First-principles data

DD-RSH-CAM gives a neutral scandium-site vacancy (site 3 of 4) in TiHfSc₄O₁₀ [Cm] (simulation box of 48 atoms) a calculated widest gap near the Fermi level of 2.460 eV, a calculated gap between filled and empty levels of 1.850 eV, a net spin moment of the cell of 3 μB and a largest spin moment on one atom of 0.872 μB.